Simulation summary

[HSE06 hybrid DFT] Rb3Ho2TmO6 (space group No. 12) (remark: 4f levels left out): calculated band gap = 5.12 eV
[HSE06 hybrid DFT] CsBiSnTe3 (space group No. 11): calculated band gap = 1.20 eV
[HSE06 hybrid DFT] CsFe2Se3 (space group No. 63): calculated band gap = 2.08 eV
[HSE06 hybrid DFT] C15H15F3N4O2 (space group No. 2): calculated band gap = 3.35 eV
[r2SCAN meta-GGA] Lu5Tc2O12 (space group No. 12): calculated band gap = 0.26 eV
[r2SCAN+rVV10] SrHfTe3 (space group No. 5): calculated band gap = 1.13 eV
[HSE06 hybrid DFT] CmVO3 (space group No. 62): calculated band gap = 2.19 eV
[r2SCAN+rVV10] UTa2OS6Cl6 (space group No. 2): calculated band gap = 0.86 eV